Within HISS, CsPSSe2(110) (Immm) (5.7 Å thick) is found to have a valence band maximum below the vacuum level of 5.9 eV.

Within SevenNet-l3i5 (machine-learned potential), BaSrTi2O6 (R3m) is found to have a VRH shear modulus G of 39.64 GPa, an isotropic Young's modulus in the Voigt–Reuss–Hill (VRH) scheme of 105.8 GPa, an elastic modulus C11 of 232.7 GPa, an elastic modulus C12 of 74.19 GPa, an elastic modulus C13 of 38.48 GPa and an elastic modulus C33 of 198.8 GPa.

HfPt2Pb (P4/mmm) was studied in HSE06 (remark: doubtful: the cell and its end members may not have kept one structure), where its enthalpy of mixing ΔH_mix from the Pm-3m end members Hf3Pb and Pt3Pb equals -343.0 meV per atom.

Within OFR2, Al2B3P4As (R3m) is found to have a calculated Eg^dir of 1.419 eV.

Within r²SCAN+SOC, an antimony-for-tantalum substitution (site 4 of 4) in a sheet of Ta4WSe10 (1-in-8 replacement) is found to have an electron work function of 5.4 eV.

Within PBEsol+SOC, CoPt3Ni2(010) (Cmmm) (5.7 Å thick) is found to have a magnetic moment of 0.7 Bohr magnetons per atom.

Within optPBE-vdW, Sn5HgSe6(010) (C2/m) (18.8 Å thick) (remark: doubtful: it includes the strain energy of another functional's geometry) is found to have a surface energy σ of 0.4 J/m^2.

Hg3S2Se(11-20) (P3m1) (8.4 Å thick) was studied in WC (remark: doubtful: the cells may differ in a second way, such as a distortion that only some of them made, so their differences needn't come from the stated change), where its calculated E_gap equals 1.0 eV.

Within LAK, Pb2CdS3(001) (Immm) (18.2 Å thick) (remark: doubtful: it includes the strain energy of another functional's geometry) is found to have a surface energy σ of 0.4 J/m^2.

Nb5Ru3(110) (P4/mmm) (4.5 Å thick) was studied in r2SCAN, where its nearest-neighbor distance averaged over all atoms equals 2.539 Å, its slab thickness between the outermost nuclei equals 2.191 Å and its minimum interatomic distance equals 2.522 Å.

Within r2SCAN, BaCrS2(100) (P4/nmm) (4.5 Å thick) is found to have a magnetic moment of 1.0 Bohr magnetons per atom.

V3Ni2(110) (I4/mmm) (7.0 Å thick) was studied in PBEsol, where its electron work function equals 4.4 eV.